Computed values

With HSE06, we obtain for the F-Ga pair (F_i–Ga_Si) in 4H-silicon carbide [P63mc] (remark: shallow levels aren't counted) a highest stable charge state of 0 e and a lowest stable net charge of -2 e.
With HSE06, we obtain for the Se-Cl pair (SeS–ClS) in 2H-molybdenum disulfide [P63/mmc] (remark: shallow levels aren't counted) a highest stable charge state of 1 e.
With HSE06, we obtain for Zn on Ga's site in wurtzite GaN [P63mc] (remark: shallow levels aren't counted) a highest stable charge state of 0 e and a lowest stable net charge of -1 e.
Calculations on the vacancy-O pair (VN–ON) in zincblende boron nitride with HSE06 (remark: O_N–v_N can rearrange into a lower defect; shallow levels aren't counted) yield a highest stable charge state of 2 e and a lowest stable net charge of 0 e.